DFT results

## MgGe2VO6 [P21/c]
HSE06 hybrid DFT results
maximum absolute local magnetic moment on V (atomic-sphere integration): 2.20 μ_B

## triclinic Br4 K1 Mn1 [P$\bar{1}$, No. 2]
HSE06 hybrid DFT results
maximum absolute local magnetic moment on Mn (atomic-sphere integration): 3.96 μ_B